Computed values

Task: estimate the PBEsol result for As1 Sb3 Sn4 Sr2 [Cm].
Answer: shear modulus (Hill average) 27.95 GPa, Young's modulus (Hill average) 68.64 GPa, highest zone-centre vibration of the computed cell 162.4 cm⁻¹, energy of mixing from SrSn2Sb2 and SrSn2As2 in the R-3m structure 7.323 meV/atom, Poisson's ratio (Hill average) 0.228 and longitudinal speed of sound in a polycrystal 3.649 km/s

Q: What does MACE-MPA-0+D3(BJ) (machine-learned potential) give for Br1 I1 O2 Y2 [C2/m]?
A: The shear modulus (Hill average) is 15.57 GPa, the Young's modulus (Hill average) is 40.22 GPa, the highest zone-centre vibration of the computed cell is 480.8 cm⁻¹, the energy of mixing from YOBr and YOI in the R-3m structure is -5.121 meV/atom and the Poisson's ratio (Hill average) is 0.291.

Q: What does MACE-MPA-0+D3(BJ) (machine-learned potential) give for Ag1 Al1 As1 Au1 S4 [P1]?
A: The shear modulus (Hill average) is 13.78 GPa, the Young's modulus (Hill average) is 37.26 GPa, the highest zone-centre vibration of the computed cell is 476.2 cm⁻¹, the Poisson's ratio (Hill average) is 0.352, the longitudinal speed of sound in a polycrystal is 3.364 km/s and the transverse speed of sound in a polycrystal is 1.609 km/s.

Q: What does MACE-MPA-0+D3(BJ) (machine-learned potential) give for As6 Ga5 In3 P2 [R3m]?
A: The shear modulus (Hill average) is 28.31 GPa, the Young's modulus (Hill average) is 74.32 GPa, the elastic constant C11 is 110.2 GPa, the elastic constant C12 is 45.40 GPa, the elastic constant C13 is 39.32 GPa and the elastic constant C33 is 126.4 GPa.

Task: estimate the PET-OMAD-S (machine-learned potential) result for Au1 In4 Sb5 [Imm2].
Answer: shear modulus (Hill average) 7.55 GPa, Young's modulus (Hill average) 21.44 GPa, Poisson's ratio (Hill average) 0.419, longitudinal speed of sound in a polycrystal 2.936 km/s, transverse speed of sound in a polycrystal 1.095 km/s and elastic Debye temperature 114.9 K

Q: What does MACE-MPA-0 (machine-learned potential) give for Ag1 Mo1 Ni2 [I-4m2]?
A: The shear modulus (Hill average) is 46.72 GPa, the Young's modulus (Hill average) is 129.0 GPa, the elastic constant C11 is 199.9 GPa, the elastic constant C12 is 181.1 GPa, the elastic constant C13 is 149.1 GPa and the elastic constant C33 is 266.4 GPa.

Q: What does Stillinger-Weber (force field) give for Cd6 S3 Se2 Te1 [P-4m2]?
A: The shear modulus (Hill average) is 32.24 GPa, the Young's modulus (Hill average) is 80.83 GPa, the elastic constant C11 is 97.33 GPa, the elastic constant C12 is 27.49 GPa, the elastic constant C13 is 37.82 GPa and the elastic constant C33 is 91.16 GPa.

Q: What does PET-OMAD-S (machine-learned potential) give for Al4 As1 P2 Sb1 [Amm2]?
A: The shear modulus (Hill average) is 34.63 GPa, the Young's modulus (Hill average) is 89.02 GPa, the Poisson's ratio (Hill average) is 0.285, the Vickers hardness (empirical estimate) is 5.230 GPa, the longitudinal speed of sound in a polycrystal is 5.903 km/s and the transverse speed of sound in a polycrystal is 3.237 km/s.

Task: estimate the PET-MAD-S 1.6 (machine-learned potential) result for In2Ga3P3Bi2 [R3m].
Answer: shear modulus (Hill average) 25.31 GPa, Young's modulus (Hill average) 65.70 GPa, elastic constant C11 85.37 GPa, elastic constant C12 33.79 GPa, elastic constant C13 36.18 GPa and elastic constant C33 107.7 GPa

Task: estimate the MACE-MPA-0 (machine-learned potential) result for Cd1 H4 Mg1 O4 [P1].
Answer: shear modulus (Hill average) 23.62 GPa, Young's modulus (Hill average) 63.07 GPa, highest zone-centre vibration of the computed cell 3666 cm⁻¹, energy of mixing from H2CdO2 and H2MgO2 in the Cm structure 12.44 meV/atom, Poisson's ratio (Hill average) 0.335 and longitudinal speed of sound in a polycrystal 5.105 km/s

Q: What does PET-OMAD-S (machine-learned potential) give for Al4 Cu1 Ir2 [R-3m]?
A: The shear modulus (Hill average) is 51.93 GPa, the Young's modulus (Hill average) is 140.3 GPa, the elastic constant C11 is 262.1 GPa, the elastic constant C12 is 126.3 GPa, the elastic constant C13 is 102.0 GPa and the elastic constant C33 is 236.0 GPa.

Task: estimate the PET-OMat-S (machine-learned potential) result for AgPdSn [Imm2].
Answer: shear modulus (Hill average) 16.17 GPa, Young's modulus (Hill average) 45.82 GPa, Poisson's ratio (Hill average) 0.417, longitudinal speed of sound in a polycrystal 3.388 km/s, transverse speed of sound in a polycrystal 1.279 km/s and elastic Debye temperature 162.9 K

Q: What does PET-OMAD-S (machine-learned potential) give for C1 Hf1 Zr1 [P3m1]?
A: The shear modulus (Hill average) is 48.79 GPa, the Young's modulus (Hill average) is 129.1 GPa, the elastic constant C11 is 259.4 GPa, the elastic constant C12 is 63.87 GPa, the elastic constant C13 is 54.17 GPa and the elastic constant C33 is 235.0 GPa.

Task: estimate the PET-OMat-S (machine-learned potential) result for Cd2MnS3 [P63mc] (remark: not the ground state).
Answer: shear modulus (Hill average) 16.01 GPa, Young's modulus (Hill average) 43.74 GPa, elastic constant C11 76.39 GPa, elastic constant C12 46.14 GPa, elastic constant C13 39.37 GPa and elastic constant C33 88.23 GPa

Task: estimate the PET-OMat-S (machine-learned potential) result for Co6 Nb1 Sn3 Zr2 [Immm].
Answer: shear modulus (Hill average) 64.30 GPa, Young's modulus (Hill average) 168.7 GPa, Poisson's ratio (Hill average) 0.312, longitudinal speed of sound in a polycrystal 5.136 km/s, transverse speed of sound in a polycrystal 2.684 km/s and elastic Debye temperature 360.3 K

Q: What does PBEsol give for Bi2 In4 P1 Sb1 [I-4]?
A: The shear modulus (Hill average) is 18.91 GPa, the Young's modulus (Hill average) is 49.53 GPa, the highest zone-centre vibration of the computed cell is 288.7 cm⁻¹, the energy of mixing from In2SbBi and In2PBi in the I-42d structure is 6.347 meV/atom, the Poisson's ratio (Hill average) is 0.310 and the longitudinal speed of sound in a polycrystal is 3.278 km/s.